DFT results

r²SCAN gives Cr_Ga at the Ga core of the perfect 60° dislocation in GaAs (F4̄3m, #216) (Burgers vector 1/2⟨110⟩, line along ⟨110⟩, glide plane (111), core structure: glide set, with a 5/7 ring and a single period, one defect per 16.0 Å of line) (remark: not checked against measurements) a transition level above the bulk valence band (+1/0, in the bulk) of 0.17 eV and a transition level above the bulk valence band (0/-1, in the bulk) of 0.65 eV.
r²SCAN predicts that Ca interstitial at the perfect screw (0°) dislocation in Si (Fd3̄m, #227) (Burgers vector 1/2⟨110⟩, line along ⟨110⟩, core structure: glide set, reconstructed with a double period, one defect per 15.4 Å of line) (remark: not checked against measurements) has a transition level above the bulk valence band (+1/0, at the core) of 0.43 eV and a transition level above the bulk valence band (+2/+1, in the bulk) of 0.57 eV.
r²SCAN gives Cu on In's site at the P core of the 90° Shockley partial in InP (F-43m) (Burgers vector 1/6⟨112⟩, line along ⟨110⟩, glide plane (111), core structure: glide set, with the double-period reconstruction, one defect per 16.7 Å of line) (remark: not checked against measurements) a transition level above the bulk valence band (0/-1, in the bulk) of 0.20 eV and a transition level above the bulk valence band (-1/-2, in the bulk) of 0.51 eV.
r²SCAN gives Mg_Al at a perfect a-type screw dislocation in the basal plane in AlN (P6₃mc, #186) (Burgers vector 1/3⟨11-20⟩, line along ⟨11-20⟩, core structure: shuffle set, in the middle of a six-membered ring, one defect per 12.4 Å of line) (remark: not checked against measurements) a transition level above the bulk valence band (0/-1, at the core) of 0.76 eV and a transition level above the bulk valence band (0/-1, in the bulk) of 0.29 eV.